Simulation summary

cubic GaAs, vacancy–zinc defect pair (VAs–ZnGa), charge -1, spin 1/2, about Cs symmetry, nucleus: As with 4 Ga at 2.44 to 2.52 Å, 5.96 Å from the atom with the most spin, mean of 2 alike by PBEsol on HSE06 geometries (remark: this charge is never the stable one) => quadrupole coupling constant e²qQ/h of ⁷⁵As 27.4 MHz, net unpaired spin inside the atomic Voronoi polyhedron 0.025 electrons